In$_{2}$Al$_{2}$N$_{3}$P (space group No. 25) was studied in PBEsol, where its density of states within about 0.2 eV of the Fermi level equals 0.083 states/eV per atom.
Within HISS, ScTiRh (space group No. 129) (on the lattice of ScTiCu) is found to have a density of states within about 0.2 eV of the Fermi level of 0.327 states/eV per atom.